Computed values

PBEsol gives antimony substituting for zirconium (Sb<sub>Zr</sub>) (site 1 of 4) in C<sub>2</sub>SiZr (space group R3m) (dopant: Sb, 25%) a unit-cell parameter a of 3.279 Å, a unit cell dimension c of 67.92 Å, an average nearest-neighbor distance at the 4-coordinate dopant site of 2.156 Å and a relative change in volume per atom of 0.214 %.
PBEsol gives a neutral N vacancy (next to 4 Al and 2 Ga) in Al3GaN4 (space group Pm-3m) (32-atom cell) a mean radial displacement of the defect's first coordination shell (positive outward) of 0.004 Å and a largest displacement of a host atom of 0.155 Å.
LDA predicts that silicon substituting for arsenic (Si<sub>As</sub>) (site 2 of 2) in nickel arsenide (space group Cm) (1 of 18 replaced) has a density of electronic states g(E) within roughly 0.4 eV on either side of the Fermi level of 0.499 states/eV per atom.
SevenNet-0 (machine-learned potential) predicts that In2GaAl3P5N (space group P31m) has a stiffness matrix element C44 of 28.03 GPa, a highest Gamma-point phonon wavenumber of the calculated cell of 395.8 cm-1, an energy relative to the composition-weighted average of In<sub>2</sub>GaAl<sub>3</sub>N<sub>6</sub> and In<sub>2</sub>GaAl<sub>3</sub>P<sub>6</sub> in their P31m forms of 87.67 meV per atom, a ν<sub>VRH</sub> of 0.332, an empirical Vickers hardness estimate of 4.577 GPa and a polycrystalline longitudinal sound velocity of 5.683 km s⁻¹.
GFN1-xTB (tight binding) predicts that As substituting for S (site 4 of 4) in WMo3S8 (space group P-6m2) (1 in 24) (remark: doubtful: it relaxed to a cell whose proportions differ from the given one's by over 8%) has a calculated widest band gap in the vicinity of the Fermi level of 0.370 eV and a calculated energy gap between occupied and unoccupied states of 0.000 eV.
PET-OMat-S (machine-learned potential) predicts that iron substituting for aluminum (Fe<sub>Al</sub>) in trititanium aluminide (space group P6<sub>3</sub>/mmc) (1 of 6 replaced) has an energy of substitution of 1.58 eV.
MACE-MPA-0 (machine-learned potential) predicts that ordered In<sub>0.25</sub>Al<sub>0.25</sub>Ga<sub>0.5</sub>As<sub>0.75</sub>Sb<sub>0.25</sub> (space group Cm) has an isotropic shear modulus μ (Hill approximation) of 26.61 GPa, a modulus of elasticity (Hill average) of 68.92 GPa, a highest Gamma-point phonon wavenumber of the calculated cell of 330.1 cm-1, an energy relative to the composition-weighted average of InGa<sub>3</sub>As<sub>3</sub>Sb and InAl<sub>3</sub>As<sub>3</sub>Sb in their Cm forms of -4.176 meV per atom, a ν<sub>VRH</sub> of 0.295 and an empirical Vickers hardness estimate of 4.018 GPa.
r²SCAN+D3(BJ) gives a neutral vacant antimony site (Vac<sub>Sb</sub>) in BiSbSeTe<sub>2</sub> (space group P-1) (relative to the pure elements, supercell of 30 atoms) an E<sub>f</sub> of 2.31 eV.
B3LYP predicts that Cu substituting for Mg in Mg3ZnO4 (space group Pm-3m) (1 in 12) has a calculated energy gap between occupied and unoccupied states of 3.005 eV, a M<sub>tot</sub> per cell of 1 μ_B and a largest atomic spin magnetic moment of 0.731 μ_B.
PBEsol predicts that BaNCSI (space group P21/m) has a crystal density of 4.129 g/cm3, an average nearest-neighbor distance of 2.066 Å, a unit-cell parameter a of 6.131 Å, a lattice constant b of 4.689 Å, a unit cell dimension c of 9.075 Å and an angle β between the conventional lattice vectors a and c of 96.44 degrees.
PBE gives a neutral native aluminum interstitial (Al<sub>i</sub>) in AlBiMg<sub>14</sub> (space group P-6m2) (supercell size: 32 atoms) a density of electronic states g(E) within roughly 0.4 eV on either side of the Fermi level of 0.405 states/eV per atom.
PBEsol predicts that ordered Hf<sub>0.25</sub>Zr<sub>0.25</sub>Ti<sub>0.5</sub>Si (space group Pm) has a density of electronic states g(E) within roughly 0.4 eV on either side of the Fermi level of 0.358 states/eV per atom.